Computed values

TPSS gives PbK$_{2}$Br$_{4}$ (space group #12) a CBM effective mass of 0.67 m₀.
r2SCAN meta-GGA gives GaPtNb (space group #216) (remark: without LO-TO splitting) a highest-frequency Γ mode without LO–TO splitting of 212 cm-1.
PET-OMat-S (machine-learned potential) gives Sn$_{3}$Mo$_{2}$Si (space group #42) a bulk modulus B of 127 GPa.
r2SCAN meta-GGA gives InWO$_{4}$ (space group #14) (-2.4% strain applied along the [100] axis) a lowest optical phonon frequency at Γ (imaginary shown as negative) of 88.80 cm-1.